DFT (r2SCAN) gives a pair made of a Si-for-Ge substitution and a Ga-for-Ge substitution in rutile germanium dioxide (most favourable atomic arrangement for each defect charge) (remark: not checked against measurements) a trace of the relaxation volume tensor for q = -1, EF at the VBM of -1.8 Å^3, a relaxation volume for q = -1, EF at the CBM of -10.0 Å^3, a dE_f/dε_∥ ((001) biaxial strain, tension positive, charge state -1, EF = E_VBM) of 24 meV/% and a strain derivative of the defect formation energy under uniaxial tension along [100], charge state -1, Fermi level at the VBM of 6 meV/%. r2SCAN on r2SCAN+rVV10 geometries predicts that a surface Hf atom (bonded to 6 O, and to Cl of the adsorbate; 3.1 Å below the adsorbate-free surface's top heavy atom) beside intact adsorbed GeCl4 on non-crystalline HfO₂ carrying 6.7 OH per nm² of surface (surface coverage 0.84 nm⁻²) (remark: one small patch, and a learned potential made the glass; at best metastable, as a reacted form is lower) has an initial-state Bader charge of Hf (no core hole) of 2.66 e and a Bader charge of Hf with the core hole (hole charge included) of 2.79 e. HSE06 + transition-state theory with a kT/h prefactor predicts that three-coordinated Si defect (2 × N, 1 × O neighbors) near the interface of Si(001) with Si₂N₂O (3.4 Å into the amorphous Si2N2O from interface 2, total charge 0, reaction: Si• + HF → Si-F + H) (remark: one path at one site in one model; the released atom ends up bonded, not free; an end point may not be fully relaxed; more than one step, with one saddle converged; not checked against measurements) has a base-10 logarithm of the reverse rate constant (s⁻¹) including zero-point energy at 125 °C of -14.8 and a base-10 logarithm of the reverse rate constant (s⁻¹) including zero-point energy at 400 °C of -3.3. rev-vdW-DF2 on r2SCAN+rVV10 geometries gives the reaction Ge-S + HBr → Ge-Br + H-S of one molecule with one Ge-S bond in amorphous-phase GeS₂ (one bond chosen as representative, 2.22 Å long, coordination 4 S at the attacked Ge and 2 Ge at the leaving S, angle at that S 106°) (remark: the same calculation in r2SCAN+rVV10 missed its lab check on reaction energies; a learned potential made the glass) an overall reaction energy from the free gas molecule and guest-free glass to the product (negative if downhill) of 0.06 eV. optB86b-vdW on r2SCAN geometries gives Mg diffusion by exchange with a vacancy in ditungsten carbide (W₂C) [P3̄1m] (substitutional on the W site, paired with a W vacancy, chemical potentials limited by the elemental phases or spontaneous vacancy formation, competing compounds neglected) (remark: the same calculation in r2SCAN missed its lab check; diffusion in real samples may be far faster) a W-rich activation energy for diffusion via equilibrium vacancies of 4.73 eV and a C-rich activation energy for diffusion via equilibrium vacancies of 4.65 eV. DFT (r2SCAN) predicts that AlAs (F-43m) with a substitutional tin concentration of 1.4×10²¹ cm⁻³ (6.25% of the aluminum sublattice) (regularly spaced neutral dopants, constrained to the pristine r2SCAN cell, no SO coupling) (remark: not checked against measurements) has a height of the Fermi level above the conduction band bottom for rigid-band doping of the pure crystal to the same free-electron density of 0.485 eV and a rigid-band DOS at EF of the host at the same n-type carrier concentration of 5.2e+21 per eV per cm³. DFT (r2SCAN) gives an O atom (bonded to 1 In, 2 Ga and 1 Zn; 3.71 Å from the defect) at two interstitial H from a split H2 (charge 0; as one H on metal and a hydroxyl; the metals nearest to either H are Zn at 1.7 Å, Zn at 1.8 Å, Ga at 2.3 Å, Zn at 2.5 Å and In at 2.7 Å) in a-InGaZnO (In:Ga:Zn = 1:3:6) (remark: not checked against measurements; a learned potential made the glass; with the core hole its sign may differ) an O 1s binding energy shift in the initial-state approximation, relative to the O mean in the pristine film of 0.57 eV and a ΔEB(O 1s, initial state) with respect to the same site in the defect-free cell of 0.13 eV. harmonic transition-state theory on r2SCAN+rVV10//rev-vdW-DF2 predicts that the reaction H₂* → 2 H* on Si-terminated Mo₃Si(110) precovered with 8.9 Si per nm² (surface cell area 1.35 nm²) (remark: the same calculation in rev-vdW-DF2 missed its lab check on clean surfaces' barriers; DFT didn't follow the whole path) has a log10 of the forward rate constant in s⁻¹ at 200 °C of 7.5, a log10 of the forward rate constant in s⁻¹ at 300 °C of 8.2, a log10 of the forward rate constant in s⁻¹ at 400 °C of 8.7, a base-10 logarithm of the per-site reverse rate constant in s⁻¹ at 300 °C and unit coverages of 2.1 and a base-10 logarithm of the reactive sticking coefficient at 300 °C of -3.5. DFT (r2SCAN) gives a Zn atom (bonded to 4 O; 2.29 Å from the defect) at an O vacancy (charge 0; the missing O was bonded to 2 In and 2 Zn; nearest metals Zn at 1.5 Å, In at 1.9 Å, In at 2.3 Å, Zn at 2.3 Å and Zn at 3.5 Å) in a-InGaZnO (In:Ga:Zn = 3:1:1) (remark: such values missed their lab check; a learned potential made the glass; it may ionize in a larger cell) a nuclear quadrupole coupling constant C_Q of ⁶⁷Zn of 26.1 MHz and a quadrupole asymmetry parameter η of 0.61. r2SCAN+rVV10 predicts that HfO₂ (Pca2₁) doped with Ti at 6.25% of the cation sublattice (film orientation (111), biaxial strain -2%, one Hf₃₀Ti₂O₆₄ SQS, switching path: uniform, via Pbcm, oxygen through the cation planes) (remark: this method missed its lab check; real films switch at far lower fields) has an Ec,int from the path's maximum slope, forward direction of 16.7 MV/cm and an Ec,int from the path's maximum slope, backward direction of 16.1 MV/cm. HSE06 on r2SCAN geometries predicts that Se on As's site at the Ga core of the 90° Shockley partial in GaAs [F-43m] (Burgers vector 1/6⟨112⟩, line along ⟨110⟩, glide plane (111), core structure: glide set, with the double-period reconstruction, one defect per 16.0 Å of line) (remark: the same calculation in r2SCAN missed its lab check in Si; includes the potential of a charged line, which depends on the cell) has an Eb to the dislocation (Eb > 0 attractive), EF − E_VBM = 0.45 eV of 0.57 eV and an Eb to the dislocation (Eb > 0 attractive), EF − E_VBM = 1.19 eV of 0.57 eV. DD-RSH-CAM gives Mo on Mg's site in Mg3CdTe4 [P-43m] (an ordered alloy) a ZPL of the conduction-band-to-defect transition (initial charge state +1) of 2.00 eV, a relaxation energy for electron capture in charge state +1 of 0.39 eV, a mean phonon energy of the q → q − 1 electron-capture transition with q = +1 of 20 meV, a S (Huang–Rhys, lower bound) for e⁻ capture at q = +1 of 19.4, a classical electron capture barrier for charge state +1 of 1.67 eV and an emission peak energy for radiative electron capture in charge state +1 of 1.61 eV.